Relaxed structures from a DFT study of interstitial O near the interface of SiO2 on 4H-SiC(11-20)

They can include metastable forms and reference structures, such as a clean host or a free molecule. Learned potentials proposed many of the starting structures, and made any amorphous part.

A periodic cell (C80H4O58Si106, charge -1, net moment 1 μB), relaxed in r2SCAN:
248
Lattice="10.6618 0 0 0 10.0772 0 0.455 0.5969 26.1351" pbc="T T T"
C 10.105 7.229 0.482
Si 2.805 0.186 0.637
C 2.821 2.103 0.606
C 8.04 2.078 0.551
C 6.407 9.466 0.631
Si 8.092 0.194 0.695
C 4.552 7.089 0.688
Si 6.351 7.585 0.695
C 1.096 9.545 0.739
Si 1.009 2.766 0.755
Si 4.579 5.207 0.816
Si 1.196 7.684 0.823
Si 6.302 2.712 0.867
C 0.875 4.571 0.923
C 6.3 4.573 0.931
Si 9.024 2.698 2.13
Si 9.09 7.661 2.107
Si 5.44 0.127 2.178
Si 0.128 0.158 2.21
C 0.125 2.027 2.228
Si 3.677 2.674 2.223
C 7.297 7.055 2.222
C 3.668 9.616 2.207
C 9.025 9.588 2.178
C 5.431 2.011 2.323
C 3.652 4.556 2.288
Si 1.864 5.188 2.292
C 1.97 7.061 2.345
Si 3.709 7.717 2.26
C 8.968 4.487 2.431
Si 7.28 5.175 2.355
Si 8.139 0.136 3.731
C 8.131 2.021 3.728
C 9.929 7.078 3.728
C 6.361 9.577 3.725
Si 2.793 0.158 3.754
C 2.78 2.045 3.763
Si 1.001 2.671 3.779
Si 6.357 2.652 3.813
Si 4.571 5.179 3.808
Si 9.931 5.171 3.791
C 4.616 7.082 3.778
Si 1.034 7.708 3.803
Si 6.397 7.696 3.755
C 1.023 9.595 3.764
C 1.032 4.548 3.857
C 6.337 4.543 3.86
Si 5.47 0.142 5.282
Si 0.133 0.15 5.298
C 0.126 2.04 5.323
C 5.46 2.033 5.341
Si 3.683 2.667 5.303
Si 9.015 2.669 5.281
C 3.688 4.555 5.347
C 1.926 7.082 5.34
C 7.262 7.077 5.311
Si 3.704 7.706 5.305
Si 9.035 7.699 5.275
C 3.691 9.595 5.296
C 9.021 9.588 5.288
C 9.027 4.558 5.355
Si 1.915 5.183 5.354
Si 7.253 5.179 5.351
C 2.794 2.044 6.845
C 8.129 2.043 6.841
C 4.592 7.082 6.846
C 9.921 7.084 6.838
Si 6.369 7.706 6.837
C 1.023 9.599 6.848
C 6.357 9.592 6.833
Si 2.801 10.228 6.834
Si 8.133 10.225 6.824
Si 1.017 2.67 6.856
Si 6.353 2.665 6.863
C 1.027 4.557 6.893
C 6.359 4.555 6.888
Si 4.586 5.186 6.865
Si 9.915 5.186 6.866
Si 1.034 7.709 6.856
C 5.461 2.045 8.405
C 10.79 2.049 8.406
Si 3.683 2.669 8.378
Si 9.015 2.673 8.38
C 3.695 4.558 8.405
C 9.026 4.561 8.407
Si 1.92 5.191 8.41
Si 7.253 5.19 8.404
C 1.924 7.088 8.399
C 7.257 7.086 8.383
Si 3.701 7.708 8.373
Si 9.032 7.712 8.372
C 3.689 9.597 8.378
C 9.018 9.6 8.375
Si 5.466 10.228 8.373
Si 10.794 10.233 8.382
C 2.79 2.045 9.91
C 8.123 2.051 9.926
Si 1.016 2.677 9.945
Si 6.347 2.673 9.94
C 6.364 4.562 9.947
Si 4.589 5.19 9.931
Si 9.921 5.195 9.926
C 4.596 7.084 9.905
C 9.927 7.091 9.918
Si 1.037 7.717 9.926
Si 6.372 7.714 9.911
C 1.017 9.608 9.929
C 6.35 9.603 9.919
Si 2.795 10.229 9.912
Si 8.127 10.233 9.909
C 1.034 4.564 9.955
Si 3.671 2.67 11.436
C 7.284 7.094 11.447
Si 3.708 7.703 11.428
C 5.447 2.056 11.487
C 10.775 2.07 11.51
Si 9.005 2.681 11.459
C 3.7 4.552 11.47
C 9.039 4.569 11.464
Si 1.934 5.2 11.482
Si 7.261 5.197 11.47
C 1.933 7.094 11.463
Si 9.055 7.725 11.454
C 3.682 9.593 11.454
C 9.01 9.612 11.451
Si 5.446 10.241 11.451
Si 10.786 10.248 11.466
C 2.738 2.028 12.918
C 4.651 7.029 12.906
C 8.084 2.041 12.993
Si 6.332 2.682 13.04
C 6.382 4.565 13.029
Si 4.6 5.152 13.009
Si 9.953 5.225 12.974
C 9.956 7.108 13.005
Si 1.076 7.737 13.011
Si 6.387 7.731 12.955
C 1.002 9.613 13.003
C 6.308 9.622 12.987
Si 2.768 10.226 12.983
Si 8.085 10.22 12.981
Si 1.021 2.72 13.054
C 1.085 4.617 13.058
Si 3.568 2.59 14.442
Si 8.975 2.729 14.434
Si 3.859 7.678 14.401
C 9.039 4.609 14.484
Si 7.288 5.297 14.504
C 2.076 7.207 14.541
C 7.262 7.158 14.508
Si 9.022 7.699 14.528
C 3.724 9.52 14.474
C 8.988 9.554 14.463
Si 10.695 10.22 14.494
C 5.356 2.036 14.568
C 10.72 2.037 14.567
C 3.727 4.493 14.595
Si 1.995 5.323 14.608
Si 5.451 10.219 14.574
H 8.502 9.936 15.368
H 2.874 2.078 15.639
O 4.758 7.264 15.74
O 0.965 5.062 15.84
O 3.063 9.488 15.799
O 6.199 9.47 15.835
O 5.475 2.688 15.884
O 6.44 5.002 15.871
Si 10.017 5.312 15.922
O 9.701 6.923 15.858
O 0.563 9.488 15.85
O 8.459 2.33 15.957
O 0.35 2.435 15.97
Si 4.992 4.279 15.995
Si 6.294 7.823 15.978
Si 1.781 8.425 15.954
Si 9.7 2.794 16.927
O 9.604 4.413 17.22
O 4.349 4.627 17.416
O 6.926 7.504 17.44
O 1.626 7.682 17.37
O 9.729 2.036 18.315
Si 1.677 8.153 18.916
Si 7.153 8.188 18.91
O 8.544 9.027 18.917
Si 4.468 4.522 19.014
O 3.201 8.621 19.086
O 5.851 9.116 19.137
O 0.519 9.244 19.203
O 3.728 3.204 19.502
O 6.007 4.455 19.456
O 3.759 5.804 19.686
O 4.07 0.757 19.826
Si 9.286 2.237 19.859
Si 4.432 9.284 19.872
O 7.732 2.609 19.963
O 1.423 6.953 19.958
Si 9.752 9.399 19.951
O 7.266 7.146 20.132
O 1.646 2.022 20.418
Si 3.262 1.985 20.427
O 9.55 0.81 20.526
O 10.132 3.384 20.596
Si 6.835 3.747 20.654
Si 2.497 5.998 20.693
O 1.752 4.625 20.94
Si 0.949 3.264 21.226
O 7.716 4.895 21.348
O 9.704 8.511 21.286
O 4.521 8.7 21.37
Si 7.238 6.41 21.58
O 5.886 3.122 21.775
O 3.6 2.045 21.998
O 5.719 6.472 22.143
O 3.082 6.626 22.074
Si 4.454 7.448 22.386
Si 5.01 2.188 22.749
O 8.23 7.026 22.693
Si 9.018 8.436 22.746
O 1.016 3.057 22.793
O 5.715 0.758 22.972
O 7.919 9.572 23.076
O 10.215 8.496 23.83
Si 7.022 0.546 23.92
O 9.65 3.596 23.915
O 4.488 7.968 23.907
O 7.695 2 23.999
O 4.726 2.844 24.179
Si 0.582 3.85 24.159
O 2.583 4.237 24.271
H 2.522 5.204 24.329
O 7.392 4.563 24.532
O 0.565 5.512 24.457
Si 8.385 3.234 24.779
Si 3.829 3.662 25.223
Si 10.358 9.141 25.306
Si 4.02 8.398 25.387
O 6.394 10.254 25.386
O 0.759 2.914 25.498
O 7.417 7.374 25.488
O 3.879 10.031 25.496
O 0.97 10.168 25.513
O 9.117 10.173 25.46
O 4.465 5.113 25.584
Si 7.692 5.749 25.613
O 2.518 7.796 25.635
H 5.977 2.838 25.862
O 9.24 5.527 25.93
Si 10.792 6.015 26.001

A periodic cell (C80H4O58Si106, charge -1, net moment 1 μB), relaxed in r2SCAN:
248
Lattice="10.6618 0 0 0 10.0772 0 0.455 0.5969 26.1351" pbc="T T T"
C 8.063 2.091 0.543
Si 2.787 0.168 0.623
C 2.835 2.074 0.593
C 6.392 9.48 0.641
Si 8.083 0.207 0.704
Si 1.029 2.699 0.707
Si 4.586 5.182 0.745
Si 9.932 5.348 0.737
C 4.546 7.073 0.673
C 10.038 7.228 0.714
Si 6.342 7.596 0.685
Si 6.318 2.714 0.823
C 0.971 4.582 0.786
C 1.067 9.527 0.758
C 6.342 4.586 0.868
Si 1.164 7.677 0.879
Si 9.025 2.726 2.108
Si 5.432 0.142 2.174
Si 0.116 0.191 2.212
C 0.13 2.072 2.226
Si 3.686 2.664 2.192
C 7.276 7.094 2.242
Si 9.047 7.77 2.22
C 3.662 9.615 2.202
C 9.002 9.659 2.221
C 5.445 2.029 2.302
C 3.687 4.552 2.261
C 9.045 4.62 2.256
Si 1.921 5.182 2.287
Si 7.268 5.215 2.326
Si 3.715 7.716 2.252
C 1.979 7.051 2.373
Si 2.792 0.169 3.747
C 8.138 2.089 3.719
C 6.355 9.611 3.734
Si 8.125 0.196 3.751
C 2.787 2.059 3.752
Si 1.008 2.684 3.772
Si 6.353 2.678 3.796
C 1.023 4.567 3.817
C 6.357 4.568 3.832
Si 4.584 5.196 3.787
Si 9.918 5.212 3.791
C 4.613 7.098 3.781
C 9.917 7.116 3.779
Si 1.034 7.728 3.818
Si 6.382 7.728 3.768
C 1.018 9.618 3.763
Si 0.131 0.172 5.302
Si 5.464 0.165 5.287
C 0.129 2.062 5.318
C 5.464 2.057 5.331
Si 3.684 2.682 5.293
Si 9.019 2.694 5.283
C 3.692 4.572 5.326
C 9.025 4.581 5.329
Si 1.917 5.203 5.333
Si 7.249 5.206 5.341
C 1.924 7.101 5.348
C 7.257 7.102 5.318
Si 3.702 7.723 5.307
Si 9.027 7.733 5.309
C 3.687 9.612 5.295
C 9.013 9.625 5.299
Si 2.8 0.166 6.835
Si 8.13 0.172 6.836
C 2.797 2.061 6.839
C 8.129 2.066 6.837
C 4.589 7.099 6.846
Si 6.364 7.726 6.844
C 1.022 9.616 6.849
C 6.354 9.614 6.837
Si 1.02 2.686 6.853
Si 6.352 2.685 6.859
C 1.028 4.574 6.872
C 6.358 4.574 6.875
Si 4.584 5.204 6.855
Si 9.915 5.209 6.855
C 9.918 7.106 6.853
Si 1.032 7.727 6.865
C 5.462 2.061 8.4
C 10.792 2.064 8.402
Si 3.684 2.683 8.375
Si 9.017 2.688 8.38
C 3.695 4.572 8.395
C 9.027 4.577 8.393
Si 1.92 5.205 8.402
Si 7.252 5.206 8.398
C 1.924 7.101 8.4
C 7.255 7.101 8.385
Si 3.7 7.722 8.376
Si 9.03 7.728 8.385
C 3.688 9.611 8.379
C 9.018 9.617 8.381
Si 5.465 10.243 8.378
Si 10.795 10.247 8.386
C 2.792 2.055 9.907
C 8.125 2.063 9.923
Si 1.018 2.687 9.944
Si 6.349 2.684 9.94
C 1.035 4.575 9.945
C 6.366 4.573 9.939
Si 4.59 5.201 9.927
Si 9.922 5.206 9.921
C 4.596 7.095 9.904
C 9.928 7.102 9.923
Si 1.038 7.727 9.931
Si 6.372 7.725 9.916
C 1.018 9.618 9.93
C 6.351 9.614 9.921
Si 2.796 10.239 9.916
Si 8.128 10.244 9.916
Si 3.675 2.676 11.436
C 7.285 7.101 11.446
Si 3.71 7.709 11.432
C 5.45 2.062 11.485
C 10.779 2.077 11.506
Si 9.008 2.688 11.459
C 3.703 4.559 11.464
C 9.041 4.576 11.458
Si 1.936 5.207 11.479
Si 7.263 5.204 11.467
C 1.935 7.101 11.463
Si 9.057 7.732 11.461
C 3.684 9.599 11.457
C 9.012 9.618 11.455
Si 5.449 10.247 11.458
Si 10.789 10.254 11.471
C 2.744 2.031 12.916
C 4.654 7.032 12.905
C 8.088 2.042 12.99
Si 6.336 2.683 13.041
C 6.385 4.566 13.022
Si 4.603 5.155 13.008
Si 9.957 5.227 12.973
C 9.96 7.11 13.008
Si 1.08 7.739 13.016
Si 6.39 7.734 12.958
C 1.006 9.614 13.006
C 6.311 9.624 12.991
Si 2.772 10.229 12.991
Si 8.089 10.222 12.988
Si 1.026 2.722 13.052
C 1.089 4.619 13.053
Si 3.574 2.589 14.443
Si 8.983 2.726 14.433
Si 3.863 7.676 14.406
C 9.044 4.605 14.48
Si 7.294 5.293 14.499
C 2.08 7.205 14.542
C 7.267 7.153 14.504
Si 9.026 7.695 14.535
C 3.728 9.519 14.483
C 8.994 9.552 14.469
Si 10.703 10.215 14.503
C 5.363 2.033 14.57
C 10.728 2.033 14.562
C 3.732 4.492 14.592
Si 1.999 5.323 14.607
Si 5.457 10.214 14.587
H 8.508 9.932 15.375
H 2.876 2.074 15.635
O 4.764 7.254 15.739
O 0.968 5.054 15.835
O 3.07 9.479 15.811
O 6.207 9.453 15.841
O 5.473 2.684 15.885
O 6.446 4.992 15.861
Si 10.02 5.3 15.926
O 9.704 6.911 15.86
O 0.57 9.476 15.857
O 8.467 2.32 15.95
O 0.36 2.432 15.959
Si 4.994 4.278 15.997
Si 6.303 7.805 15.984
Si 1.789 8.413 15.972
Si 9.71 2.772 16.926
O 9.611 4.391 17.219
O 4.354 4.63 17.415
O 6.954 7.448 17.427
O 1.65 7.641 17.37
O 9.749 1.974 18.288
Si 7.147 8.086 18.926
Si 4.502 4.416 19.006
Si 1.67 7.954 18.96
O 8.547 8.905 18.973
O 5.828 8.991 19.113
O 3.188 8.4 19.219
O 0.521 9.04 19.287
O 3.808 3.043 19.398
O 6.057 4.365 19.4
O 4.066 0.6 19.786
Si 9.333 2.147 19.845
O 3.778 5.628 19.77
O 1.389 6.659 19.882
Si 4.435 9.138 19.905
O 7.783 2.531 19.953
Si 9.755 9.272 20.01
O 7.215 7.052 20.156
O 1.693 1.883 20.301
Si 3.302 1.866 20.358
O 9.589 0.713 20.501
O 10.202 3.277 20.575
Si 6.874 3.672 20.616
Si 2.481 5.812 20.738
O 1.847 4.402 21.094
Si 0.997 3.036 21.239
O 7.724 4.825 21.342
O 9.683 8.433 21.376
O 4.606 8.617 21.416
Si 7.187 6.315 21.604
O 5.907 3.05 21.717
O 3.635 1.973 21.932
O 3.027 6.605 22.043
O 5.669 6.338 22.179
Si 4.421 7.349 22.402
Si 5.02 2.159 22.718
O 0.99 2.558 22.748
O 8.143 6.955 22.736
Si 8.972 8.338 22.82
O 5.725 0.733 22.977
O 7.912 9.513 23.137
O 0.659 5.217 23.824
O 9.753 3.493 23.883
O 4.43 7.887 23.923
O 10.131 8.324 23.948
Si 7.019 10.603 23.931
O 7.735 1.957 24.013
Si 0.776 3.568 24.049
O 4.801 2.873 24.133
O 2.465 3.892 24.258
O 7.463 4.535 24.484
Si 8.468 3.208 24.727
Si 3.76 3.616 25.12
Si 3.966 8.354 25.387
Si 10.292 9.012 25.392
O 6.371 10.272 25.404
O 0.685 2.784 25.545
Si 7.749 5.752 25.53
O 7.447 7.384 25.496
O 0.93 10.023 25.542
O 3.837 9.989 25.486
O 9.105 10.108 25.518
O 4.392 5.069 25.562
O 9.357 5.587 25.678
O 2.47 7.761 25.702
H 6 2.831 25.825
H 1.947 5.545 26.031

A periodic cell (C80H4O58Si106), relaxed in r2SCAN:
248
Lattice="10.6618 0 0 0 10.0772 0 0.455 0.5969 26.1351" pbc="T T T"
C 8.101 2.172 0.483
Si 6.455 7.563 0.507
Si 2.819 0.183 0.625
C 2.824 2.103 0.584
C 4.58 7.093 0.635
C 6.445 9.52 0.593
Si 8.122 0.261 0.684
Si 6.321 2.741 0.723
Si 9.913 5.42 0.673
C 10.055 7.289 0.722
Si 1.017 2.665 0.762
C 0.917 4.565 0.756
Si 4.454 5.208 0.775
C 1.105 9.55 0.759
C 6.188 4.586 0.946
Si 1.181 7.706 0.882
Si 5.467 0.157 2.131
Si 9.014 2.765 2.099
Si 0.127 0.2 2.215
C 5.459 2.062 2.23
Si 3.686 2.685 2.187
C 9.01 4.656 2.175
C 7.279 7.108 2.176
Si 3.742 7.737 2.228
Si 9.042 7.8 2.213
C 3.687 9.639 2.191
C 9.014 9.692 2.207
C 0.113 2.085 2.251
C 3.607 4.563 2.28
Si 1.864 5.188 2.294
Si 7.233 5.234 2.342
C 1.988 7.058 2.36
Si 2.804 0.182 3.742
Si 8.129 0.218 3.739
C 2.785 2.072 3.739
C 8.132 2.115 3.697
Si 6.383 7.745 3.723
C 6.362 9.632 3.708
Si 1.001 2.7 3.787
Si 6.346 2.696 3.768
C 0.981 4.582 3.816
C 6.332 4.581 3.836
Si 4.558 5.216 3.785
Si 9.887 5.239 3.762
C 4.612 7.114 3.763
C 9.913 7.139 3.764
Si 1.037 7.741 3.811
C 1.028 9.63 3.756
Si 0.132 0.183 5.301
Si 5.466 0.176 5.272
C 0.123 2.074 5.321
C 5.46 2.069 5.305
Si 3.679 2.695 5.289
Si 9.011 2.711 5.275
C 3.674 4.587 5.321
C 9.005 4.599 5.303
Si 1.898 5.218 5.332
Si 7.23 5.223 5.34
C 1.919 7.114 5.34
C 7.248 7.12 5.291
Si 3.7 7.736 5.299
Si 9.02 7.75 5.301
C 3.689 9.624 5.288
C 9.012 9.643 5.287
Si 2.799 0.177 6.833
Si 8.128 0.184 6.831
C 2.793 2.072 6.833
C 8.124 2.08 6.828
Si 6.345 2.696 6.848
Si 9.903 5.222 6.844
C 4.582 7.111 6.838
C 9.91 7.119 6.843
Si 6.358 7.739 6.831
C 1.02 9.627 6.847
C 6.351 9.627 6.826
Si 1.014 2.697 6.859
C 1.015 4.586 6.869
C 6.346 4.586 6.872
Si 4.571 5.216 6.855
Si 1.026 7.739 6.862
C 5.459 2.07 8.393
C 10.787 2.074 8.405
Si 3.679 2.692 8.376
Si 9.011 2.698 8.379
C 3.685 4.581 8.395
C 9.018 4.587 8.384
Si 1.91 5.215 8.403
Si 7.241 5.216 8.397
C 1.916 7.111 8.398
C 7.247 7.112 8.377
Si 3.694 7.732 8.375
Si 9.023 7.738 8.382
C 3.684 9.62 8.378
C 9.013 9.627 8.377
Si 5.461 10.252 8.375
Si 10.791 10.257 8.389
C 2.788 2.062 9.91
C 8.121 2.071 9.925
Si 6.344 2.691 9.94
C 1.027 4.582 9.947
C 6.359 4.581 9.94
Si 4.582 5.208 9.931
Si 9.914 5.214 9.921
C 4.589 7.102 9.905
C 9.919 7.11 9.921
Si 1.031 7.734 9.934
Si 6.365 7.732 9.915
C 1.013 9.626 9.935
C 6.346 9.622 9.922
Si 2.792 10.246 9.921
Si 8.124 10.252 9.918
Si 1.013 2.694 9.953
Si 3.669 2.681 11.443
Si 3.704 7.714 11.437
C 5.447 2.068 11.489
C 10.775 2.082 11.52
Si 9.004 2.693 11.467
C 3.696 4.564 11.471
C 9.034 4.582 11.46
Si 1.929 5.211 11.484
Si 7.256 5.209 11.47
C 1.928 7.106 11.468
C 7.278 7.107 11.451
Si 9.05 7.737 11.463
C 3.679 9.604 11.464
C 9.007 9.624 11.46
Si 5.445 10.252 11.464
Si 10.784 10.26 11.481
C 2.739 2.034 12.928
C 4.648 7.036 12.913
C 8.088 2.046 13.004
Si 6.333 2.685 13.049
C 6.38 4.569 13.03
Si 4.598 5.158 13.015
Si 9.951 5.229 12.978
C 9.952 7.113 13.013
Si 1.073 7.742 13.022
Si 6.384 7.738 12.967
C 1 9.619 13.022
C 6.306 9.629 13.003
Si 2.769 10.23 13.003
Si 8.086 10.226 12.996
Si 1.021 2.723 13.073
C 1.083 4.621 13.06
Si 3.858 7.675 14.416
Si 3.57 2.589 14.454
Si 8.976 2.726 14.456
C 9.039 4.606 14.49
Si 7.29 5.296 14.506
C 2.074 7.203 14.55
C 7.262 7.156 14.521
Si 9.022 7.699 14.541
C 3.724 9.517 14.501
C 8.99 9.555 14.479
Si 10.7 10.213 14.526
C 5.36 2.033 14.583
C 10.722 2.032 14.602
C 3.727 4.494 14.607
Si 1.992 5.322 14.613
Si 5.455 10.211 14.604
H 8.495 9.933 15.382
H 2.871 2.075 15.647
O 0.962 5.048 15.843
O 4.757 7.248 15.756
O 3.061 9.471 15.83
O 5.473 2.69 15.898
O 6.444 5.001 15.873
Si 10.015 5.304 15.93
O 9.701 6.916 15.869
O 6.201 9.447 15.865
O 0.56 9.461 15.882
O 8.45 2.332 15.98
O 0.339 2.42 16.015
Si 4.994 4.283 16.003
Si 6.295 7.797 16.004
Si 1.783 8.401 15.979
Si 9.683 2.791 16.963
O 9.602 4.412 17.237
O 1.655 7.607 17.375
O 4.39 4.62 17.453
O 6.922 7.441 17.478
O 9.677 2.042 18.364
Si 4.612 4.254 19.001
Si 1.753 7.752 18.975
Si 7.178 8.095 18.955
O 8.63 8.827 18.959
O 3.334 7.999 19.233
O 5.878 9.037 19.171
O 4.102 2.763 19.265
O 6.18 4.338 19.382
O 0.643 8.852 19.432
O 3.716 10.396 19.655
Si 9.338 2.069 19.941
O 3.793 5.257 19.942
O 1.446 6.421 19.855
Si 4.425 8.994 19.874
Si 9.827 9.149 20.022
Si 3.346 1.741 20.234
O 1.758 2.009 20.217
O 7.793 2.435 20.2
O 7.247 7.141 20.28
O 9.695 0.604 20.487
Si 6.922 3.697 20.675
O 10.2 3.153 20.763
Si 2.507 5.659 20.826
Si 1.033 2.942 21.324
O 1.764 4.376 21.44
O 7.81 4.871 21.353
O 9.608 8.296 21.384
O 4.639 8.603 21.423
Si 7.227 6.326 21.671
O 3.744 1.829 21.791
O 5.839 3.29 21.776
O 3.078 6.566 22.047
O 5.739 6.368 22.286
Si 4.443 7.355 22.426
Si 5.019 2.241 22.675
O 1.069 2.239 22.791
Si 9.016 8.419 22.873
O 5.899 0.938 22.968
O 8.199 6.911 22.974
O 7.989 9.629 23.049
Si 7.196 0.698 23.908
O 8.046 2.084 23.89
O 4.425 7.92 23.923
O 10.238 8.421 23.916
O 4.554 2.933 24.041
O 10.086 3.735 23.998
Si 0.891 3.094 24.158
O 2.237 4.007 24.327
O 7.74 4.666 24.286
Si 8.658 3.358 24.693
Si 8.097 6.224 24.817
Si 3.642 3.681 25.13
O 7.831 7.917 25.198
O 9.585 5.862 25.386
Si 3.976 8.375 25.397
Si 10.319 9.067 25.404
O 6.497 10.502 25.362
O 4.284 5.121 25.544
O 1.017 9.993 25.524
O 3.89 10.016 25.484
O 9.221 10.261 25.477
O 0.768 2.456 25.642
H 6.034 2.91 25.674
O 2.481 7.772 25.7
H 1.934 5.548 26.038
O 7.023 6.116 26.067

A periodic cell (C80H4O58Si106), relaxed in r2SCAN:
248
Lattice="10.6618 0 0 0 10.0772 0 0.455 0.5969 26.1351" pbc="T T T"
C 10.09 7.255 0.476
Si 2.793 0.185 0.638
C 2.786 2.125 0.612
C 8.037 2.081 0.551
C 6.399 9.474 0.621
Si 8.085 0.194 0.689
C 4.542 7.092 0.687
Si 6.339 7.593 0.677
C 1.089 9.546 0.741
Si 0.954 2.726 0.782
Si 4.567 5.214 0.811
Si 1.186 7.692 0.822
Si 6.295 2.71 0.862
C 6.29 4.574 0.916
C 0.601 4.556 1.086
Si 9.028 2.648 2.133
Si 9.087 7.679 2.106
Si 0.128 0.133 2.223
Si 5.437 0.128 2.173
Si 3.665 2.672 2.227
C 7.307 7.055 2.198
C 3.663 9.619 2.203
C 9.021 9.592 2.176
C 0.118 1.992 2.253
C 5.422 2.014 2.316
C 3.621 4.556 2.269
Si 1.837 5.199 2.335
Si 7.323 5.184 2.299
C 1.96 7.06 2.341
Si 3.706 7.72 2.257
C 9.103 4.468 2.369
Si 8.138 0.133 3.733
C 8.13 2.027 3.724
C 9.93 7.073 3.722
Si 6.402 7.693 3.747
C 6.363 9.575 3.715
Si 2.796 0.153 3.759
C 2.78 2.041 3.764
Si 6.356 2.65 3.807
Si 1.005 2.654 3.801
C 6.38 4.543 3.819
Si 4.583 5.184 3.79
Si 9.959 5.173 3.822
C 4.619 7.082 3.767
Si 1.036 7.706 3.814
C 1.026 9.587 3.77
C 1.041 4.536 3.885
Si 0.135 0.143 5.308
Si 5.474 0.139 5.283
C 0.127 2.033 5.33
C 5.468 2.032 5.332
Si 3.691 2.662 5.307
Si 9.018 2.662 5.289
C 3.713 4.552 5.335
C 9.028 4.553 5.342
Si 7.257 5.181 5.344
C 1.934 7.077 5.339
C 7.264 7.076 5.301
Si 3.712 7.704 5.308
Si 9.036 7.699 5.279
C 3.696 9.592 5.293
C 9.021 9.587 5.284
Si 1.939 5.181 5.372
C 2.801 2.042 6.842
C 8.134 2.04 6.838
C 4.597 7.08 6.842
C 9.925 7.082 6.832
Si 6.373 7.705 6.838
C 1.028 9.595 6.848
C 6.361 9.591 6.828
Si 2.806 10.224 6.838
Si 8.136 10.222 6.83
Si 1.024 2.665 6.867
Si 6.358 2.663 6.865
C 1.037 4.553 6.892
C 6.368 4.553 6.877
Si 4.598 5.185 6.867
Si 9.924 5.186 6.867
Si 1.04 7.707 6.862
C 5.467 2.043 8.4
C 10.796 2.046 8.407
Si 3.69 2.667 8.382
Si 9.022 2.669 8.384
C 3.702 4.556 8.399
C 9.034 4.558 8.398
Si 1.927 5.189 8.417
Si 7.259 5.189 8.403
C 1.929 7.085 8.398
C 7.262 7.084 8.378
Si 3.706 7.706 8.376
Si 9.036 7.709 8.375
C 3.694 9.594 8.376
C 9.023 9.598 8.372
Si 5.47 10.226 8.376
Si 10.799 10.229 8.388
C 2.795 2.042 9.908
C 8.128 2.048 9.923
Si 6.353 2.671 9.942
C 6.371 4.56 9.941
Si 4.595 5.188 9.933
Si 9.927 5.193 9.928
C 4.601 7.082 9.902
C 9.931 7.088 9.915
Si 1.041 7.714 9.931
Si 6.376 7.711 9.914
C 1.021 9.605 9.929
C 6.355 9.6 9.916
Si 2.8 10.227 9.916
Si 8.132 10.23 9.913
Si 1.022 2.674 9.951
C 1.039 4.561 9.953
Si 3.677 2.668 11.439
C 7.288 7.092 11.445
Si 3.713 7.7 11.431
C 5.452 2.054 11.485
C 10.78 2.067 11.509
Si 9.011 2.678 11.461
C 3.706 4.55 11.467
C 9.043 4.567 11.46
Si 1.939 5.198 11.486
Si 7.266 5.195 11.471
C 1.937 7.092 11.463
Si 9.058 7.723 11.457
C 3.686 9.59 11.453
C 9.015 9.609 11.45
Si 5.451 10.238 11.454
Si 10.79 10.245 11.47
C 2.743 2.026 12.917
C 4.655 7.026 12.905
C 8.089 2.038 12.99
Si 6.337 2.68 13.041
C 6.386 4.562 13.027
Si 4.605 5.149 13.011
Si 9.958 5.223 12.975
C 9.96 7.105 13.005
Si 1.079 7.734 13.015
Si 6.39 7.729 12.958
C 1.006 9.61 13.004
C 6.312 9.619 12.986
Si 2.772 10.224 12.986
Si 8.089 10.217 12.983
Si 1.026 2.717 13.058
C 1.089 4.614 13.058
Si 3.572 2.587 14.444
Si 8.979 2.726 14.434
Si 3.862 7.675 14.403
C 9.043 4.606 14.483
Si 7.293 5.294 14.506
C 2.079 7.203 14.542
C 7.265 7.155 14.51
Si 9.025 7.696 14.531
C 3.728 9.517 14.475
C 8.992 9.551 14.463
Si 10.699 10.217 14.498
C 5.361 2.033 14.568
C 10.724 2.033 14.57
C 3.731 4.49 14.594
Si 1.999 5.32 14.61
Si 5.454 10.217 14.577
H 8.504 9.933 15.368
H 2.874 2.074 15.637
O 4.76 7.259 15.74
O 0.968 5.056 15.841
O 3.066 9.484 15.8
O 6.202 9.467 15.836
O 5.476 2.685 15.885
O 6.443 4.998 15.871
Si 10.021 5.308 15.923
O 9.705 6.919 15.858
O 0.566 9.482 15.852
O 8.457 2.326 15.953
O 0.349 2.43 15.973
Si 4.995 4.277 15.995
Si 6.294 7.821 15.981
Si 1.785 8.421 15.958
Si 9.696 2.79 16.925
O 9.604 4.408 17.22
O 4.348 4.624 17.416
O 6.917 7.504 17.449
O 1.631 7.679 17.377
O 9.712 2.027 18.313
Si 1.69 8.175 18.914
Si 7.153 8.194 18.912
O 8.548 9.024 18.914
Si 4.466 4.523 19.012
O 3.209 8.668 19.06
O 5.861 9.133 19.153
O 0.522 9.257 19.199
O 3.718 3.211 19.509
O 6.005 4.454 19.457
O 3.766 5.81 19.691
O 4.092 0.77 19.894
Si 9.273 2.23 19.855
Si 4.437 9.293 19.877
Si 9.755 9.403 19.943
O 7.718 2.594 19.976
O 1.454 6.997 19.988
O 7.26 7.158 20.143
O 1.64 2.025 20.439
Si 3.256 2.001 20.447
O 9.547 0.808 20.532
O 10.115 3.384 20.589
Si 6.835 3.75 20.652
Si 2.504 6 20.694
O 1.731 4.638 20.924
Si 0.931 3.278 21.215
O 7.725 4.894 21.341
O 9.707 8.511 21.28
O 4.501 8.665 21.362
Si 7.247 6.407 21.578
O 5.888 3.147 21.792
O 3.584 2.096 22.024
O 3.096 6.569 22.107
O 5.737 6.466 22.171
Si 4.458 7.426 22.387
Si 5.007 2.207 22.748
O 8.245 7.016 22.698
Si 9.017 8.434 22.732
O 0.987 3.102 22.793
O 5.71 0.773 22.967
O 7.91 9.561 23.078
O 10.212 8.5 23.827
Si 7.019 0.549 23.905
O 9.644 3.67 23.944
O 4.474 7.963 23.908
O 7.723 1.993 23.984
H 2.64 5.17 24.105
O 4.737 2.849 24.195
Si 0.584 3.881 24.166
O 2.558 4.221 24.289
O 7.353 4.55 24.512
O 0.588 5.543 24.514
Si 8.374 3.241 24.764
Si 3.823 3.658 25.222
Si 10.354 9.162 25.291
Si 4.007 8.394 25.382
O 6.386 10.278 25.38
O 0.748 2.929 25.5
O 7.364 7.383 25.454
O 3.86 10.027 25.497
O 0.969 10.18 25.515
O 9.113 10.187 25.453
O 4.437 5.119 25.585
Si 7.628 5.759 25.566
O 2.508 7.772 25.65
H 5.976 2.832 25.856
O 9.176 5.569 25.917
Si 10.707 6.071 25.984
